Calculated properties

Crystal; Symmetry; Case; Functional; Atomic volume [Å³ per atom]
rhombohedral NbSc2Se6Ta; R3; at a pressure of 2 GPa; GGA-PBE; 21.9